Within rSCAN, rhombohedral MgZnSi2O6 in R3 (remark: doubtful: it includes the strain energy of another functional's geometry) is found to have an energy of mixing ΔE_mix (reference states: ZnSiO3 and MgSiO3, both in space group R32) of -8.378 meV per atom.